{"compound": "decomposition of adsorbed CCHCH(O)CHC to adsorbed CCHCHO and adsorbed CHC on the Ir(111) surface", "method": "rev-vdW-DF2", "r‡(C–C), breaking bond [angstrom]": 2.26, "magnitude of the TS imaginary frequency with the slab atoms held fixed [cm-1]": 339, "transition-state net Bader charge of the adsorbate [e]": -1.03, "zero-point energy correction to the forward activation energy [eV]": -0.11}
{"compound": "decomposition of adsorbed CCHCC to adsorbed CHC and adsorbed C2 on the Ru(10-15) surface", "method": "rev-vdW-DF2", "r‡(C–C), breaking bond [angstrom]": 1.90, "magnitude of the TS imaginary frequency with the slab atoms held fixed [cm-1]": 532, "transition-state net Bader charge of the adsorbate [e]": -1.44, "zero-point energy correction to the forward activation energy [eV]": -0.07}
{"compound": "decomposition of adsorbed CCHCO to adsorbed CHC and adsorbed CO on the Rh(211) surface", "method": "rev-vdW-DF2", "r‡(C–C), breaking bond [angstrom]": 1.75, "magnitude of the TS imaginary frequency with the slab atoms held fixed [cm-1]": 441, "transition-state net Bader charge of the adsorbate [e]": -0.54, "zero-point energy correction to the forward activation energy [eV]": -0.06}
{"compound": "transformation of surface-bound Cp into surface-bound CHCHCHCHCH on Mo(110)", "method": "rev-vdW-DF2", "r‡(C–C), breaking bond [angstrom]": 2.00, "magnitude of the TS imaginary frequency with the slab atoms held fixed [cm-1]": 417, "transition-state net Bader charge of the adsorbate [e]": -1.38, "zero-point energy correction to the forward activation energy [eV]": -0.09}